DFT results

ZnAg2La3 (space group #123)
functional: r2SCAN
absorptive part of the interband relative permittivity at 0.5 eV: 79
absorptive part of the interband relative permittivity at 0.75 eV: 41
absorptive part of the interband relative permittivity at 1 eV: 28
absorptive part of the interband relative permittivity at 1.25 eV: 26
absorptive part of the interband relative permittivity at 1.5 eV: 21
absorptive part of the interband relative permittivity at 2 eV: 14

Al3Pd2Sr2 (space group #12)
functional: r2SCAN
absorptive part of the interband relative permittivity at 3 eV: 8.3
absorptive part of the interband relative permittivity at 5 eV: 4.6

BaAgIn2 (space group R3m)
functional: r2SCAN
absorptive part of the interband relative permittivity at 0.5 eV: 18
absorptive part of the interband relative permittivity at 0.75 eV: 24
absorptive part of the interband relative permittivity at 1 eV: 20
absorptive part of the interband relative permittivity at 1.25 eV: 22
absorptive part of the interband relative permittivity at 1.5 eV: 20
absorptive part of the interband relative permittivity at 2 eV: 11

Ag2In2Bi (space group P4/mbm)
functional: r2SCAN
absorptive part of the interband relative permittivity at 0.5 eV: 113
absorptive part of the interband relative permittivity at 0.75 eV: 104
absorptive part of the interband relative permittivity at 1 eV: 69
absorptive part of the interband relative permittivity at 1.25 eV: 48
absorptive part of the interband relative permittivity at 1.5 eV: 41
absorptive part of the interband relative permittivity at 2 eV: 24

Mg4Sc3S8 (space group C2/m)
functional: r2SCAN
absorptive part of the interband relative permittivity at 3 eV: 0.66
absorptive part of the interband relative permittivity at 5 eV: 5.9

PtPd5Sr4P6 (space group #71)
functional: r2SCAN
absorptive part of the interband relative permittivity at 0.5 eV: 27
absorptive part of the interband relative permittivity at 0.75 eV: 25
absorptive part of the interband relative permittivity at 1 eV: 19
absorptive part of the interband relative permittivity at 1.25 eV: 12
absorptive part of the interband relative permittivity at 1.5 eV: 14
absorptive part of the interband relative permittivity at 2 eV: 9.9

SnZn2Rh5B2 (space group #127)
functional: r2SCAN
absorptive part of the interband relative permittivity at 0.5 eV: 47
absorptive part of the interband relative permittivity at 0.75 eV: 51
absorptive part of the interband relative permittivity at 1 eV: 33
absorptive part of the interband relative permittivity at 1.25 eV: 25
absorptive part of the interband relative permittivity at 1.5 eV: 21
absorptive part of the interband relative permittivity at 2 eV: 20

ordered Ga0.125Al0.875 (space group #225)
functional: r2SCAN
absorptive part of the interband relative permittivity at 0.5 eV: 149
absorptive part of the interband relative permittivity at 0.75 eV: 99
absorptive part of the interband relative permittivity at 1 eV: 36
absorptive part of the interband relative permittivity at 1.25 eV: 21
absorptive part of the interband relative permittivity at 1.5 eV: 25
absorptive part of the interband relative permittivity at 2 eV: 30

ZnCu2Pd3 (space group #123)
functional: r2SCAN
absorptive part of the interband relative permittivity at 0.5 eV: 11
absorptive part of the interband relative permittivity at 0.75 eV: 18
absorptive part of the interband relative permittivity at 1 eV: 30
absorptive part of the interband relative permittivity at 1.25 eV: 35
absorptive part of the interband relative permittivity at 1.5 eV: 29
absorptive part of the interband relative permittivity at 2 eV: 18

ordered Ba0.5Ca0.5Au (space group #38)
functional: r2SCAN
absorptive part of the interband relative permittivity at 0.5 eV: 42
absorptive part of the interband relative permittivity at 0.75 eV: 36
absorptive part of the interband relative permittivity at 1 eV: 25
absorptive part of the interband relative permittivity at 1.25 eV: 17
absorptive part of the interband relative permittivity at 1.5 eV: 11
absorptive part of the interband relative permittivity at 2 eV: 6.0

ordered RhSb0.25As0.75 (space group #6)
functional: r2SCAN
absorptive part of the interband relative permittivity at 3 eV: 15
absorptive part of the interband relative permittivity at 5 eV: 14

CuNi3 (space group #166)
functional: r2SCAN
absorptive part of the interband relative permittivity at 3 eV: 9.9
absorptive part of the interband relative permittivity at 5 eV: 3.8

Mo3N2 (space group #167)
functional: r2SCAN
absorptive part of the interband relative permittivity at 3 eV: 18
absorptive part of the interband relative permittivity at 5 eV: 9.9

YbNi2H6 (space group P6/mmm)
functional: r2SCAN
absorptive part of the interband relative permittivity at 0.5 eV: 32
absorptive part of the interband relative permittivity at 0.75 eV: 12
absorptive part of the interband relative permittivity at 1 eV: 9.5
absorptive part of the interband relative permittivity at 1.25 eV: 7.2
absorptive part of the interband relative permittivity at 1.5 eV: 5.5
absorptive part of the interband relative permittivity at 2 eV: 4.0

Zr8C3O2 (space group #12)
functional: r2SCAN
absorptive part of the interband relative permittivity at 3 eV: 11
absorptive part of the interband relative permittivity at 5 eV: 8.7

ScRh4Al3 (space group P4/mmm)
functional: r2SCAN
absorptive part of the interband relative permittivity at 0.5 eV: 27
absorptive part of the interband relative permittivity at 0.75 eV: 22
absorptive part of the interband relative permittivity at 1 eV: 20
absorptive part of the interband relative permittivity at 1.25 eV: 22
absorptive part of the interband relative permittivity at 1.5 eV: 19
absorptive part of the interband relative permittivity at 2 eV: 18

ordered RhSb0.5As0.5 (space group #11)
functional: r2SCAN
absorptive part of the interband relative permittivity at 0.5 eV: 46
absorptive part of the interband relative permittivity at 0.75 eV: 32
absorptive part of the interband relative permittivity at 1 eV: 21
absorptive part of the interband relative permittivity at 1.25 eV: 20
absorptive part of the interband relative permittivity at 1.5 eV: 21
absorptive part of the interband relative permittivity at 2 eV: 21

Cu2SrSbAs (space group #129)
functional: r2SCAN
absorptive part of the interband relative permittivity at 3 eV: 14
absorptive part of the interband relative permittivity at 5 eV: 8.0

Ni8TiSc3 (space group #160)
functional: r2SCAN
absorptive part of the interband relative permittivity at 3 eV: 14
absorptive part of the interband relative permittivity at 5 eV: 7.9

ZnPt3Ca3 (space group #63)
functional: r2SCAN
absorptive part of the interband relative permittivity at 3 eV: 8.9
absorptive part of the interband relative permittivity at 5 eV: 6.0

GaIr2Sc (space group #123)
functional: r2SCAN
absorptive part of the interband relative permittivity at 3 eV: 18
absorptive part of the interband relative permittivity at 5 eV: 15

Pd6As (space group #123)
functional: r2SCAN
absorptive part of the interband relative permittivity at 3 eV: 14
absorptive part of the interband relative permittivity at 5 eV: 5.0

Y3Mg3PdCu2 (space group P-62m)
functional: r2SCAN
absorptive part of the interband relative permittivity at 0.5 eV: 101
absorptive part of the interband relative permittivity at 0.75 eV: 51
absorptive part of the interband relative permittivity at 1 eV: 32
absorptive part of the interband relative permittivity at 1.25 eV: 17
absorptive part of the interband relative permittivity at 1.5 eV: 15
absorptive part of the interband relative permittivity at 2 eV: 17

Zn4AuIrLa2 (space group #38)
functional: r2SCAN
absorptive part of the interband relative permittivity at 3 eV: 13
absorptive part of the interband relative permittivity at 5 eV: 6.6

RhLaGe2 (space group #63)
functional: r2SCAN
absorptive part of the interband relative permittivity at 0.5 eV: 38
absorptive part of the interband relative permittivity at 0.75 eV: 28
absorptive part of the interband relative permittivity at 1 eV: 19
absorptive part of the interband relative permittivity at 1.25 eV: 18
absorptive part of the interband relative permittivity at 1.5 eV: 17
absorptive part of the interband relative permittivity at 2 eV: 14

Zn2Ni3Sr2 (space group #12)
functional: r2SCAN
absorptive part of the interband relative permittivity at 0.5 eV: 53
absorptive part of the interband relative permittivity at 0.75 eV: 38
absorptive part of the interband relative permittivity at 1 eV: 35
absorptive part of the interband relative permittivity at 1.25 eV: 28
absorptive part of the interband relative permittivity at 1.5 eV: 22
absorptive part of the interband relative permittivity at 2 eV: 13

CoNi2B (space group Cmcm)
functional: r2SCAN
absorptive part of the interband relative permittivity at 3 eV: 12
absorptive part of the interband relative permittivity at 5 eV: 6.8

RhNi2Mo (space group #59)
functional: r2SCAN
absorptive part of the interband relative permittivity at 3 eV: 28
absorptive part of the interband relative permittivity at 5 eV: 7.7

ZnMgCa (space group #189)
functional: r2SCAN
absorptive part of the interband relative permittivity at 0.5 eV: 62
absorptive part of the interband relative permittivity at 0.75 eV: 33
absorptive part of the interband relative permittivity at 1 eV: 20
absorptive part of the interband relative permittivity at 1.25 eV: 17
absorptive part of the interband relative permittivity at 1.5 eV: 18
absorptive part of the interband relative permittivity at 2 eV: 13

OsY3 (space group #62)
functional: r2SCAN
absorptive part of the interband relative permittivity at 0.5 eV: 67
absorptive part of the interband relative permittivity at 0.75 eV: 47
absorptive part of the interband relative permittivity at 1 eV: 33
absorptive part of the interband relative permittivity at 1.25 eV: 22
absorptive part of the interband relative permittivity at 1.5 eV: 19
absorptive part of the interband relative permittivity at 2 eV: 20

BaIrIn4 (space group Pmma)
functional: r2SCAN
absorptive part of the interband relative permittivity at 3 eV: 13
absorptive part of the interband relative permittivity at 5 eV: 6.8

Tl3Ho5 (space group #140)
functional: r2SCAN
absorptive part of the interband relative permittivity at 0.5 eV: 57
absorptive part of the interband relative permittivity at 0.75 eV: 44
absorptive part of the interband relative permittivity at 1 eV: 39
absorptive part of the interband relative permittivity at 1.25 eV: 32
absorptive part of the interband relative permittivity at 1.5 eV: 24
absorptive part of the interband relative permittivity at 2 eV: 11